Simulation summary

| compound | space group | theory | E_form [eV/atom] | lab value |
|---|---|---|---|---|
| PbBeZn2S4 | P3m1 | HSE06 hybrid DFT | -0.76 | - |
| GaTaSe₄ | P2/c | vdW-DF3-opt1 | -0.51 | - |
| La₂NiC₂ | I4/mmm | DFT (PBEsol) | -0.01 | - |
| TaMo5 | P-3m1 | HSE06 hybrid DFT | -0.08 | - |
| HgCu₂SiS₂Se₂ | Fmm2 | DFT (PBEsol) | -0.35 | - |
| W₃Mo₃Al₂C₄ | P3̄m1 | r2SCAN meta-GGA | 0.02 | - |
| Zn₅S₄Te | Imm2 | r2SCAN meta-GGA | -0.87 | - |
| magnesium gallium selenide | Cmcm | DFT (PBEsol) | -0.60 | - |
| AcLu₃O₆ | Cm | r2SCAN meta-GGA | -3.70 | - |
| CdHg₃S₂Te₂ | Amm2 | HSE06 hybrid DFT | -0.33 | - |
| Pb5S4Te | R-3m | r²SCAN+rVV10 | -0.67 | - |
| potassium hexafluorophosphate | R3̄ | r2SCAN meta-GGA | -3.02 | KPF6 (phase not stated): formation enthalpy -2350.6 kJ/mol, or -3.0453 eV/atom |
| Al₄PAs₃ | Pm | optPBE-vdW | -0.59 | - |
| Sc6P3TeSe2 | C2/m | HSE06 hybrid DFT | -1.74 | - |
| NbVB₂ | Pmc2₁ | DFT-LDA | -0.81 | - |
| Cu2HgTe2 | Pmmn | DFT (PBEsol) | 0.05 | - |